First-principles data

C [Fd-3m], B on C's site next to Sn on C's site, charge 0, spin 1/2, about C3v symmetry, nucleus: C with 4 C at 1.51 to 1.56 Å, 4.37 Å from the atom with the most spin, mean of 3 alike
functional: r²SCAN on HSE06 geometries
Voronoi atomic spin population ρ: 0.012 electrons

cubic In2O3, In-site Mo paired with a vacant In site, charge +1, spin 1/2, on the In site with 6 O at a mean 2.18 Å and the In site with 6 O at a mean 2.19 Å, about C1 symmetry, nucleus: In with 6 O at 2.11 to 2.27 Å, 2.22 Å from the atom with the most spin
functional: r²SCAN on HSE06 geometries
remark: this charge is never the stable one
Voronoi atomic spin population ρ: -0.007 electrons

ordered Hf0.5Zr0.5O2 [Pc], O-site F paired with Hf-site Y, polar orthorhombic phase, Hf and Zr in alternate (001) planes, charge -1, spin 1/2, on the O site with 1 Hf and 2 Zr at a mean 2.11 Å, about C1 symmetry, nucleus: Y with 7 O at 2.15 to 3.00 Å and 1 F at 2.32 Å, part of the defect, 3.9 Å from the atom with the most spin
functional: r²SCAN on HSE06 geometries
remark: this charge is never the stable one
Voronoi atomic spin population ρ: 0.001 electrons

monoclinic HfO2 [P21/c], Hf-site Lu paired with Hf-site Sn, charge 0, spin 1/2, about C1 symmetry, nucleus: Hf with 7 O at 2.03 to 2.21 Å, 2.21 Å from the atom with the most spin
functional: DD-PBE0 on HSE06 geometries
Voronoi atomic spin population ρ: -0.005 electrons

Si-I, Ge substitutional paired with a Se substitutional, charge +1, spin 1/2, about C3v symmetry, nucleus: Si with 4 Si at 2.35 to 2.36 Å, 5.78 Å from the atom with the most spin, mean of 3 alike
functional: PBEsol on HSE06 geometries
remark: probably depends on the cell's size
Voronoi atomic spin population ρ: 0.007 electrons

cubic O3Y2 [Ia-3], Y-site Ca, charge 0, spin 1/2, on the Y site with 6 O at a mean 2.28 Å, about C1 symmetry, nucleus: Y with 6 O at 2.22 to 2.31 Å, 2.3 Å from the atom with the most spin
functional: DD-PBE0 on HSE06 geometries
remark: a lower, rearranged state exists
Voronoi atomic spin population ρ: -0.011 electrons

wurtzite GaN [P63mc], Cd on Ga's site next to Mn on Ga's site, charge +1, spin 1, about Cs symmetry, nucleus: Mn with 4 N at 1.74 to 1.83 Å, part of the defect and with the most spin
functional: DD-PBE0 on HSE06 geometries
Voronoi atomic spin population ρ: 2.064 electrons

monoclinic O2Zr, Zr-site Y paired with Zr-site Y, charge -1, spin 1/2, about C1 symmetry, nucleus: Y with 7 O at 2.18 to 2.34 Å, part of the defect, 2.34 Å from the atom with the most spin
functional: DD-PBE0 on HSE06 geometries
remark: this charge is never the stable one
Voronoi atomic spin population ρ: -0.006 electrons

wurtzite AlN, Al-site Li paired with Al-site Si, charge 0, spin 1/2, about C1 symmetry, nucleus: Si with 4 N at 1.71 to 1.80 Å, part of the defect, 3.78 Å from the atom with the most spin
functional: HSE06
Voronoi atomic spin population ρ: 0.000 electrons

4H-CSi, Si-site vanadium paired with a F interstitial, 4H polytype, charge -1, spin 1/2, on the hexagonal site of Si, about Cs symmetry, nucleus: Si with 4 C at 1.85 to 1.90 Å, 3.1 Å from the atom with the most spin, mean of 2 alike
functional: DD-PBE0 on HSE06 geometries
remark: a mean over unlike nuclei or directions
Voronoi atomic spin population ρ: 0.009 electrons

alpha-Al2O3, O-site Cl paired with Al-site Zn, charge +1, spin 1/2, about C1 symmetry, nucleus: Al with 5 O at 1.78 to 2.03 Å and 1 Cl at 2.25 Å, 2.03 Å from the atom with the most spin
functional: PBEsol on HSE06 geometries
Voronoi atomic spin population ρ: -0.004 electrons

zircon (O4SiZr), Si-site Al paired with Si-site P, charge +1, spin 1/2, about Cs symmetry, nucleus: Si with 4 O at 1.63 Å, 3.32 Å from the atom with the most spin
functional: DD-PBE0 on HSE06 geometries
Voronoi atomic spin population ρ: -0.001 electrons

diamond-cubic Ge [Fd-3m], C on Ge's site next to a vacancy of Ge, at the measured lattice, charge -2, spin 1, about Cs symmetry, nucleus: Ge with 1 C at 1.99 Å and 3 Ge at 2.48 to 2.51 Å, 1.99 Å from the atom with the most spin, mean of 3 alike
functional: HSE06
Voronoi atomic spin population ρ: -0.012 electrons
integrated s spin density inside the atomic PAW sphere: -0.004 electrons
p contribution to the site's PAW-sphere spin magnetisation: -0.019 electrons
d-projected spin magnetization within the atom's PAW sphere: 0.010 electrons

hexagonal La2O3 [P-3m1], La-site Ge paired with a vacant La site, charge -1, spin 1/2, about C1 symmetry, nucleus: La with 7 O at 2.28 to 2.88 Å, 2.88 Å from the atom with the most spin
functional: HSE06
remark: this charge is never the stable one
Voronoi atomic spin population ρ: -0.004 electrons
d-projected spin magnetization within the atom's PAW sphere: -0.002 electrons

beta-Ga2O3, Ga-site Li paired with Ga-site Zr, charge +1, spin 1, on the Ga site with 4 O at a mean 1.84 Å and the Ga site with 6 O at a mean 2.00 Å, about C1 symmetry, nucleus: Zr with 6 O at 2.03 to 2.17 Å, part of the defect, 4.85 Å from the atom with the most spin
functional: PBEsol on HSE06 geometries
Voronoi atomic spin population ρ: 0.000 electrons

anatase O2Ti, Ti-site Co, charge -1, spin 2, about Cs symmetry, nucleus: Ti with 6 O at 1.87 to 2.00 Å, 3.78 Å from the atom with the most spin
functional: PBEsol on HSE06 geometries
Voronoi atomic spin population ρ: 0.026 electrons

zinc-blende SiGe [F-43m], interstitial Mn, an ordered alloy, charge +1, spin 2, about C3v symmetry, nucleus: Ge with 4 Si at 2.40 Å, 4.8 Å from the atom with the most spin
functional: PBEsol on HSE06 geometries
Voronoi atomic spin population ρ: 0.004 electrons

β-N4Si3 [P63/m], Si-site Hf paired with Si-site Hf, charge -1, spin 1/2, about C1 symmetry, nucleus: Si with 4 N at 1.64 to 1.74 Å, 3.1 Å from the atom with the most spin
functional: r²SCAN on HSE06 geometries
Voronoi atomic spin population ρ: 0.015 electrons

HfO4Si [I41/amd], Si-site B paired with O-site N, charge -1, spin 1/2, about Cs symmetry, nucleus: O with 1 Si at 1.62 Å and 2 Hf at 2.11 to 2.25 Å, 2.86 Å from the atom with the most spin, mean of 2 alike
functional: r²SCAN on HSE06 geometries
Voronoi atomic spin population ρ: 0.008 electrons